Computed values

crystal, symmetry, system, functional, remark, formation energy [eV]
Ba2SrCa, F-43m, "neutral Ba-on-Sr antisite, 32-atom cell, from the pure elements", HSE06, doubtful: it includes the strain energy of another functional's geometry, 0.10
BiCaPd3, "Imma, orthorhombic", "neutral Bi on the Ca site (Bi_Ca), 30-atom simulation cell, with respect to the elemental phases", PET-OMat-S (machine-learned potential), -, 1.59
Ba2LuBiO6, C2/m, "neutral Ba vacancy, 30-atom cell, from the pure elements", optPBE-vdW, doubtful: it includes the strain energy of another functional's geometry, 9.12
Hf3PtS8, -, "neutral Pt on the Hf site (Pt_Hf) (site 1 of 2) in a sheet, 36-atom simulation cell, with respect to the elemental phases", PBEsol, -, 3.66
AlCuPtTi, "F-43m, cubic", "neutral H in an interstitial position (H_i), 32-atom simulation cell, with respect to the elemental phases", vdW-DF3-opt1, doubtful: it includes the strain energy of another functional's geometry, 0.48
In4N2PAs, P-42m, "neutral P vacancy, 32-atom cell, from the pure elements", PBEsol, -, 0.31
CuFePdPt, "I-4m2, tetragonal", "neutral Pd on the Pt site (Pd_Pt), 32-atom simulation cell, with respect to the elemental phases", r2SCAN+rVV10, -, 0.34
Mo3P7Ta2W2, "P3m1, trigonal", "neutral W on the Mo site (W_Mo) (site 2 of 3), 56-atom simulation cell, with respect to the elemental phases", GAM, doubtful: it includes the strain energy of another functional's geometry, 0.54
CoTi, "Pnma, orthorhombic", "neutral Co monovacancy (V_Co), in the cobalt-rich limit, using a cell of 32 atoms", r2SCAN+rVV10, -, 1.45
BaMg6Zn4, P-6m2, "neutral Zn vacancy (9-fold site), 33-atom cell, from the pure elements", LDA, doubtful: it includes the strain energy of another functional's geometry, 0.88
B4Mo2Ti3W, "Amm2, orthorhombic", "neutral B monovacancy (V_B) (site 1 of 3), 30-atom simulation cell, with respect to the elemental phases", PBEsol, -, 2.89
AgBO2, C2/m, "neutral Ag interstitial, 32-atom cell, from the pure elements", WC, doubtful: it includes the strain energy of another functional's geometry, 2.09
Nb3W5, Im-3m, "neutral W vacancy (next to 8 W), 32-atom cell, Nb-rich", MACE-MPA-0 (machine-learned potential), -, 4.51
Ba2Rh, P-3m1, "neutral H interstitial, 36-atom cell, Rh-rich", HSE06, doubtful: it includes the strain energy of another functional's geometry, -0.81
Al2CaPdPt, "P4/nmm, tetragonal", "neutral native Ca interstitial (Ca_i), 30-atom simulation cell, with respect to the elemental phases", r2SCAN, -, 2.79
Al4Ge2La2Rh, "C2/m, monoclinic", "neutral H in an interstitial position (H_i), 36-atom simulation cell, with respect to the elemental phases", r2SCAN+SOC, doubtful: it includes the strain energy of another functional's geometry, -0.67
CdHg3Se2Te2, "R3m, rhombohedral", "neutral Hg monovacancy (V_Hg) (next to 1 Se and 3 Te), 32-atom simulation cell, with respect to the elemental phases", PET-MAD-S 1.6 (machine-learned potential), -, 1.29
CMo4N7Zr4, "Pm, monoclinic", "neutral N monovacancy (V_N) (site 1 of 7), 32-atom simulation cell, with respect to the elemental phases", r2SCAN+SOC, doubtful: it includes the strain energy of another functional's geometry, 2.93
CaSnZn, "F-43m, cubic", "neutral Zn monovacancy (V_Zn), 24-atom simulation cell, with respect to the elemental phases", r2SCAN+SOC, -, 0.48
Mg2ZrPt3, P4/mmm, "neutral Pt vacancy (next to 8 Mg and 4 Pt), 24-atom cell, from the pure elements", r2SCAN, -, 1.76
AlNiPdTi, "F-43m, cubic", "neutral Ti monovacancy (V_Ti), 32-atom simulation cell, with respect to the elemental phases", SCAN, doubtful: it includes the strain energy of another functional's geometry, 1.74
C6Nb2Ta3Ti, "P-1, triclinic", "neutral Ti on the Ta site (Ti_Ta) (site 2 of 2), 24-atom simulation cell, with respect to the elemental phases", OFR2, doubtful: it includes the strain energy of another functional's geometry, -0.76
Na2AgPbCl6, R3, "neutral Cl vacancy (site 1 of 2), 30-atom cell, from the pure elements", r2SCAN, -, 0.94
ordered Ga0.25Al0.75N, "P-1, triclinic", "neutral Al monovacancy (V_Al) (site 2 of 3), 32-atom simulation cell, with respect to the elemental phases", r2SCAN, -, 8.01
KNbO4Rb2, "I-42m, tetragonal", "neutral native O interstitial (O_i), 32-atom simulation cell, with respect to the elemental phases", MACE-MPA-0+D3(BJ) (machine-learned potential), -, -0.27
AgAu12In3, "Amm2, orthorhombic", "neutral In on the Au site (In_Au) (site 2 of 6), 32-atom simulation cell, with respect to the elemental phases", PET-OMat-S (machine-learned potential), -, -0.09
Al5As2GaP4, "Cm, monoclinic", "neutral Ga on the As site (Ga_As) (next to 2 Al and 2 Ga), 36-atom simulation cell, with respect to the elemental phases", PBEsol, doubtful, 2.59
FePt3, "I4/mmm, tetragonal", "neutral Fe on the Pt site (Fe_Pt) (site 1 of 2), in the iron-rich limit, using a cell of 32 atoms", PBEsol, -, -0.53
SiTaTe, "P4/nmm, tetragonal", "neutral Si monovacancy (V_Si), 24-atom simulation cell, with respect to the elemental phases", r2SCAN+rVV10, -, 2.89
I4Li2Mg, "Cmmm, orthorhombic", "neutral I on the Mg site (I_Mg), 42-atom simulation cell, with respect to the elemental phases", AM05, doubtful: it includes the strain energy of another functional's geometry, 4.97
Cd7S4Se3, "R3m, rhombohedral", "neutral S monovacancy (V_S) (site 3 of 4), 42-atom simulation cell, with respect to the elemental phases", HSE06, doubtful: it includes the strain energy of another functional's geometry, 2.82
Al4Au3Ca2In, "P-4m2, tetragonal", "neutral Au monovacancy (V_Au) (4-fold site), 30-atom simulation cell, with respect to the elemental phases", PBEsol, -, 1.91